DFT results

According to r²SCAN+rVV10, Cs6PtSeI2 (P4mm) (species: Cs, start: crystal) (remark: the crystal is unstable) has an energy to give off solid Cs of -0.41 eV per Cs atom.
According to r2SCAN, PbHgO3 (R3c) has a volume of 14.1 Å³/atom.
At the r2SCAN level, Au4In2AlSn3 (P3m1) shows a formation energy of -0.20 eV/atom.
At the r2SCAN level, BaAlH2 (R-3m) shows a magnetic moment of 0.00 μB/atom.
At the PBE level, Ti2Ni2InSb (P-4m2) shows a formation energy of -0.47 eV/atom.
At the r2SCAN level, ScNiP (F-43m) shows a density of 4.96 g/cm³, an energy above competing phases of 137 meV/atom and a cohesive energy of 5.17 eV/atom.
At the PBE level, Y5Co3C8Cl2 (P1) shows a magnetic moment of 0.00 μB/atom.
At the HSE06 level, Be5Ga2Te8 (I-4m2) shows a calculated band gap of 1.09 eV.
At the r2SCAN level, GdHf2O5F (Imm2) shows a formation energy of -3.80 eV/atom.
According to vdW-DF3-opt2, Cs3Sn2HO3 (P-3m1) has a formation energy of -1.24 eV/atom.
According to PBEsol+DMFT at 600 K with a fixed double counting, paramagnetic, L12 MnNi3 (Pm-3m) (double counting: fixed, kelvin: 600) has a paramagnet's gap by DMFT of 0.0 eV, a paramagnet's largest lasting local moment along one axis by DMFT of 3.4 μB and a largest instantaneous local moment along one axis by DMFT of 3.61 μB. Measurements on MnNi3 (ordered fcc, Pm-3m) find a band gap of 0 eV (metallic, no gap).
According to r2SCAN, La2Pd2CuAl5 (Ibam) has a magnetic moment of 0.00 μB/atom.
At the r²SCAN+rVV10, calibrated level, RbSb2O3Br (Fmm2) (element: Sb) shows an isomer shift of ¹²¹Sb of -2.12 mm/s.
At the HSE06 level, CsPbF3 (R3c) shows a calculated least direct gap of 4.83 eV.
At the PBE level, LiNdOS (P4/nmm) shows a volume of 17.2 Å³/atom.
At the r²SCAN+U fit to orders level, VCO3 (R-3c) (transition: Curie) shows a Curie-Weiss temperature by the fit to orders of 15 K, a magnon bandwidth by the fit to orders of 8 meV and a spin-wave stiffness by the fit to orders of 9 meV Å².
At the r²SCAN+rVV10 level, MoSi2-type OsAl2 shows a magnetic moment of 0.00 μB/atom.
According to r²SCAN+U, KV2O4 (Pmmn) has a volume of 13.6 Å³/atom.
At the r²SCAN+D4 level, SbICl2 (Pnma) shows a calculated least direct gap of 3.23 eV.
At the r2SCAN level, NbFeP (Pnma) shows a density of 7.91 g/cm³, a cohesive energy of 5.61 eV/atom and a states at Fermi level of 0.257 per eV per atom.
At the r2SCAN level, Mn2SnN4 (Fd-3m) shows a formation energy of -0.29 eV/atom.
At the r²SCAN+rVV10 level, RbNaAu2Te2 (Pmma) shows a magnetic moment of 0.00 μB/atom.
According to r2SCAN, Co2Ni2Zn (I4/mmm) has a volume of 11.1 Å³/atom.
At the r²SCAN with independent particles and HSE06's gap, where absorption reaches 1 per μm level, CaEu4Br4F6 (I4/mmm) (gap: HSE06, wavelength: 589, thickness: 500) (remark: by direct transitions alone, 0.10 eV above the indirect gap) shows a photon energy at which absorption reaches 1 per μm of 3.34 eV.